First-principles data

dehydrated amorphous SiO2 surface exposing strained silicon atoms and bearing 1.4 free OH groups per square nanometer, O atom (bonded to C, and to Si of the surface) of intact adsorbed acetone, coverage 0.69 per nm²
functional: HSE06 ΔSCF on r2SCAN+rVV10 geometries
remark: its lab check passed, but had no case like this; one small patch, and a learned potential made the glass; the surface is metastable, as it has a lower form; at best metastable, as a reacted form is lower; less sure, as electrons probably drifted into a level that the hole pulls down
O 1s binding energy (referenced to the vacuum level of the adsorbate-free surface, calibrated to one measured line): 540.38 eV
O 1s CLS relative to the substrate component: 2.22 eV

amorphous Al2O3 with 7.2 OH per nm², surface O atom (bonded to 2 Al; 4.9 Å below the adsorbate-free surface's top heavy atom) beside reacted Hf(NEtMe)4 (turned into C12H33HfN4 (with H from the slab, on O)), coverage 0.45 per nm²
functional: HSE06 ΔSCF on r2SCAN+rVV10 geometries
remark: its lab check passed, but had no case like this; one small patch, and a learned potential made the glass; the surface is metastable, as it has a lower form; other products may be lower
O 1s binding energy (referenced to the vacuum level of the adsorbate-free surface, calibrated to one measured line): 534.52 eV
O 1s CLS relative to the substrate component: -1.47 eV

clean (001) face of HfO2 in the monoclinic phase, surface O atom (bonded to 2 Hf, and to C of the adsorbate; 0.2 Å above the adsorbate-free surface's top heavy atom) beside intact adsorbed acetylacetone (enol), coverage 0.95 per nm²
functional: HSE06 ΔSCF on r2SCAN+rVV10 geometries
remark: its lab check passed, but had no case like this; the surface is metastable, as it has a lower form; at best metastable, as a reacted form is lower; a bond of the surface opens
O 1s binding energy (referenced to the vacuum level of the adsorbate-free surface, calibrated to one measured line): 537.03 eV
O 1s CLS relative to the substrate component: 0.98 eV